First-principles data

Task: estimate the GGA-PBEsol result for Co substituting for Cu at the Σ5 (310)[001] symmetric tilt grain boundary in fcc Cu (one Co atom per 0.20 nm² of boundary, pulled along its normal at 0 K with the lateral lattice held, 40-site bicrystal 3.6 Å across at its narrowest with boundaries 12 Å apart) (remark: not checked against measurements).
Answer: ideal tensile strength change vs. pristine GB 10.9 %